Simulation summary

Within PET-OMAD-S (machine-learned potential), a neutral vacant In site (VIn) in AlIn2PAs2 (space group I-4m2, #119) (30-atom supercell, elemental reference states) is found to have an energy of formation of 3.62 eV.
Within DFT-HSE06, substitutional Na on the Ga site (NaGa) (site 1 of 3) in Ga7Te10 (space group R32, #155) (1 of 14 replaced) is found to have a calculated widest band gap in the vicinity of the Fermi level of 1.235 eV and a calculated HOMO-LUMO gap of 1.235 eV.
Within DFT-PBEsol, a neutral vacant Ag site (VAg) (site 1 of 2) in GaAg3Y4 (space group R-3m, #166) (32-atom supercell, elemental reference states) is found to have an energy of formation of 1.46 eV.
A neutral vacant Y site (VY) in Al2YInN4 (space group P3m1, #156) (biaxially strained by +3% in the (0001) plane (ordered-cell indices), supercell of 32 atoms) was studied in PBEsol+SOC, where its largest on-site spin moment equals 0.506 Bohr magnetons and its largest magnitude of the atomic orbital moment μ_L equals 0.009 Bohr magnetons.